Simulation summary

## In₂RhLi (Fm-3m)
PET-OMat-S (machine-learned potential) results
bulk modulus K: 86 GPa

## Al3SbAs2 (I-4m2)
GW (G₀W₀@PBE) results
calculated direct band gap: 1.958 eV